Simulation summary

the gas-phase dissociative electron attachment e⁻ + SiF3(dmp) → SiF2(dmp)⁻ (rearranged) + F, dmp: 3-dimethylaminopropyl | r2SCAN-D4//ωB97X-D3(BJ) (remark: not checked against measurements) | minimum energy thermochemically required for the reaction at 0 K: 5.60 eV
the aqueous cleavage of the Si-N bond of Si(OH)3-N(CH3)2 (a cluster model of SiCN) by H3PO4, 3 further explicit waters, etchant at 1 mol/L, associative path | ωB97M-V/SMD//B3LYP-D4 (remark: this method missed its lab check) | ΔG of the reactant complex vs. separated reactants (25 °C): -29.2 kJ mol⁻¹ | ΔG‡(TS1) vs. separated reactants (Si–O formation, 25 °C): -13.3 kJ mol⁻¹ | ΔG(separated reactants → intermediate adduct) at 25 °C: -42.5 kJ mol⁻¹ | free energy of the second transition state (Si–N bond breaking) relative to the isolated reactants at 25 °C: -13.0 kJ mol⁻¹ | relative free energy of the product complex (PC) at 25 °C, with the sum of the isolated reactants set to zero: -101.1 kJ mol⁻¹